First-principles data

[r2SCAN meta-GGA] NbAu2 (P6/mmm), Mn substituting for Au, 1 in 18 (remark: doubtful): ΔE_sub = 0.11 eV
[GGA-PBEsol] MgZn3O4 (Cc, No. 9), Cu-for-Zn substitution (CuZn) (site 3 of 3), 1-in-12 replacement: ΔE_sub = 2.69 eV
[MS2] AlB2-type tantalum diboride (P6/mmm, No. 191), Se-for-B substitution (SeB), 1-in-16 replacement (remark: doubtful: it includes the strain energy of another functional's geometry): ΔE_sub = 7.77 eV
[MS-B86bl] SrLaCuTe3 (Cmcm, No. 63), Mg-for-Cu substitution (MgCu), 1-in-6 replacement (remark: doubtful: it includes the strain energy of another functional's geometry): ΔE_sub = -0.35 eV
[PET-MAD-S 1.6 (machine-learned potential)] MgPd2Cu (I4/mmm, No. 139), Pt-for-Pd substitution (PtPd) (site 1 of 2), 1-in-16 replacement: ΔE_sub = -0.22 eV
[GGA-PBEsol] Nb2Ni9Cu (P4/mmm, No. 123), Au-for-Cu substitution (AuCu), 1-in-4 replacement: ΔE_sub = 0.22 eV
[DFT-LDA] CrAl3 (I4/mmm), Mn substituting for Cr, 1 in 8 (remark: doubtful: it includes the strain energy of another functional's geometry): ΔE_sub = -0.38 eV
[MACE-MPA-0 (machine-learned potential)] Sc2S3 (discandium trisulfide) (Fddd, No. 70), Te-for-S substitution (TeS) (site 1 of 2), 1-in-24 replacement: ΔE_sub = 1.42 eV